DFT results

bulk ZnSe (F-43m) in which 3.12% of the selenium sites are occupied by phosphorus (impurity density 6.9×10²⁰ cm⁻³), periodically repeated neutral dopants, lattice constants fixed at the undoped r2SCAN values, no SOC
functional: HSE06 on r²SCAN geometries
remark: not checked against measurements
no. of itinerant holes per dopant atom: 1
calculated undoped host band gap: 2.381 eV

heavily cadmium-doped BAs (F-43m, 2.3×10²¹ dopant atoms/cm³ on 6.25% of the boron sites), periodically repeated neutral dopants, lattice constants fixed at the undoped r2SCAN values, no SOC
functional: DFT (r2SCAN)
remark: not checked against measurements; one dopant per cell can't show mixed charge states
no. of itinerant holes per dopant atom: 1

CdTe (F-43m) with Sb on 6.25% of the Te sites (9.0×10²⁰ cm⁻³), periodic array of neutral dopants, at the undoped r2SCAN+rVV10 lattice, no spin-orbit coupling
functional: HSE06 on r²SCAN geometries
remark: not checked against measurements
no. of itinerant holes per dopant atom: 1
calculated undoped host band gap: 1.541 eV

bulk GaAs (F-43m) in which 3.12% of the gallium sites are occupied by manganese (impurity density 6.9×10²⁰ cm⁻³), neutral dopant in a -43m configuration, repeated periodically, cell clamped at the dopant-free r2SCAN lattice, SO coupling ignored
functional: TASK on r²SCAN geometries
remark: not checked against measurements; one dopant per cell can't show mixed charge states
no. of itinerant holes per dopant atom: 1